We ran HSE06 ΔSCF on r²SCAN+rVV10 geometries on an F atom (in F5W; bonded to W, and to Zr of the surface; F-W 2.08 Å, F-surface Zr 2.14 Å) of reacted WF6 (split into F5W (on O and Zr) and F (on Zr)) on bare monoclinic ZrO2(-111) (coverage 0.75 per nm²) (remark: not checked against measurements; other products may be lower) and found that its ΔBE(F 1s) vs. F bonded to W in WF6(g) is -3.47 eV.